DFT results

transition-state theory on HSE06-D3(BJ)//r2SCAN+rVV10 gives the etch step CH2F2(g) → CH2F (on 1 O and 1 Sr) + F (on 2 Sr), with the surface's Ti-O and Sr-O parted (CH2F2 breaking its C-F bond) on (001)-oriented tetragonal SrTiO3 with a clean SrO-terminated surface (1.21 nm^2 surface supercell) (remark: not checked against measurements) a log10 of the rate of crossing the barrier in s⁻¹ (from the gas at 1 Torr, per free site, 25 °C) of -25.9, a log10 of the rate of crossing the barrier in s⁻¹ (from the gas at 1 Torr, per free site, 250 °C) of -14.0, a log10 of the rate of crossing the barrier in s⁻¹ (from the gas at 1 Torr, per free site, 600 °C) of -7.4, a log10 of the rate constant of crossing the barrier in s⁻¹ (from the adsorbed state, 25 °C) of -23.4, a log10 of the rate constant of crossing the barrier in s⁻¹ (from the adsorbed state, 250 °C) of -8.1 and a log10 of the rate constant of crossing the barrier in s⁻¹ (from the adsorbed state, 600 °C) of 0.2.
transition-state theory on HSE06-D3(BJ)//r2SCAN+rVV10 predicts that the etch step (*O)3Si(OCH3) + H2O(g) → (*O)3Si(OH) + CH3OH(g) (H2O replacing OCH3) on α-cristobalite SiO2(101) with 4.9 OCH3 per nm² (supercell cross-section 1.63 nm²) (remark: r2SCAN+rVV10 missed its lab check on barriers) has a log10 of the rate of crossing the barrier in s⁻¹ (from the gas at 1 Torr, per free site, 25 °C) of -17.8, a log10 of the rate of crossing the barrier in s⁻¹ (from the gas at 1 Torr, per free site, 250 °C) of -9.4, a log10 of the rate of crossing the barrier in s⁻¹ (from the gas at 1 Torr, per free site, 600 °C) of -4.9, a log10 of the rate constant of crossing the barrier in s⁻¹ (from the adsorbed state, 25 °C) of -14.4, a log10 of the rate constant of crossing the barrier in s⁻¹ (from the adsorbed state, 250 °C) of -3.5 and a log10 of the rate constant of crossing the barrier in s⁻¹ (from the adsorbed state, 600 °C) of 2.2.
transition-state theory on r2SCAN+rVV10 gives the etch step CHF3(g) → CHF2 (on 2 Cu) + F (on 2 Cu) (CHF3 breaking its C-F bond) on bare Cu(110) surface (1.08 nm^2 surface supercell) (remark: not checked against measurements) a log10 of the rate of crossing the barrier in s⁻¹ (from the gas at 1 Torr, per free site, 25 °C) of -15.4, a log10 of the rate of crossing the barrier in s⁻¹ (from the gas at 1 Torr, per free site, 250 °C) of -7.2, a log10 of the rate of crossing the barrier in s⁻¹ (from the gas at 1 Torr, per free site, 600 °C) of -2.6, a log10 of the rate constant of crossing the barrier in s⁻¹ (from the adsorbed state, 25 °C) of -9.3, a log10 of the rate constant of crossing the barrier in s⁻¹ (from the adsorbed state, 250 °C) of 0.4 and a log10 of the rate constant of crossing the barrier in s⁻¹ (from the adsorbed state, 600 °C) of 5.7.
transition-state theory on rev-vdW-DF2//r2SCAN+rVV10 gives the etch step (*N)3Si(OH) + H2O(g) → (*N)2Si(OH)2 + *NH (H2O breaking the Si-N back bond) on amorphous Si3N4 substrate covered with NH2 at 4.3 per nm² and NH at 4.3 per nm² (at the silicon atom that originally has one 1.65 Å Si-O bond and 1.74, 1.75 and 1.77 Å Si-N bonds, losing the 1.77 Å bond, 1.16 nm² per cell) (remark: r2SCAN+rVV10 missed its lab check on barriers; a lower path may exist; its edge-sharing tetrahedra may be unusually reactive; one patch of a glass that a learned potential made; one site of one small amorphous model; the surface is metastable, as it has a lower form) a log10 of the rate of crossing the barrier in s⁻¹ (from the gas at 1 Torr, per free site, 25 °C) of -24.7, a log10 of the rate of crossing the barrier in s⁻¹ (from the gas at 1 Torr, per free site, 250 °C) of -13.5, a log10 of the rate of crossing the barrier in s⁻¹ (from the gas at 1 Torr, per free site, 600 °C) of -7.4, a log10 of the rate constant of crossing the barrier in s⁻¹ (from the adsorbed state, 25 °C) of -23.1, a log10 of the rate constant of crossing the barrier in s⁻¹ (from the adsorbed state, 250 °C) of -8.1 and a log10 of the rate constant of crossing the barrier in s⁻¹ (from the adsorbed state, 600 °C) of -0.1.